1. GaB2N3 (Imm2), (100) surface, 4.1 Å film: PBEsol electron affinity 4.73 eV
2. aluminum nitride (AlN), (11$\bar{2}$0) surface plane, 9.3 Å thick: HSE06 electron affinity 2.46 eV; vs expt.: AlN (P63mc): electron affinity = 1.9 eV
3. TiSn$_2$Se$_6$ (R$\bar{3}$, rhombohedral), 2D sheet, N = 2 layers: r2SCAN (remark: doubtful: the cells may differ in a second way, such as a distortion that only some of them made, so their differences needn't come from the stated change) electron affinity 6.02 eV
4. InGa4P3As2 (Cm), (010) surface, 4.0 Å film: PBEsol electron affinity 3.73 eV
5. ordered Si$_{0.5}$Ge$_{0.25}$Sn$_{0.25}$ (11$\bar{2}$0) surface (R3m, rhombohedral), 4.1 Å slab, dangling bonds saturated with H: PBE electron affinity 2.92 eV
6. KNaTe (001) surface (Pnma, orthorhombic), 9.4 Å thick: HSE06@PBE electron affinity 1.52 eV
7. HfSSe (C2/m, monoclinic), 2D sheet, N = 3 layers: PBEsol electron affinity 5.23 eV
8. ScAlO3 (C2/m), (001) surface, 12.8 Å film: LDA electron affinity 2.68 eV
9. tungsten sulfoselenide (WSeS) (P$\bar{3}$m1, trigonal), 2D sheet, thickness 1 layer: PBE+D3(BJ) (remark: doubtful) electron affinity 3.22 eV
10. YAlO3, (11-20) film, about 11 Å thick (on the ordered crystal's own axes): LDA electron affinity 2.77 eV
11. PtPdS$_4$, 2D sheet: PBEsol electron affinity 5.17 eV
12. α-quartz silica (0001) surface (P3$_2$21, trigonal), 7.3 Å thick: PBE+D3(BJ) electron affinity 4.94 eV; vs expt.: SiO2 (phase not stated): electron affinity = 0.9 eV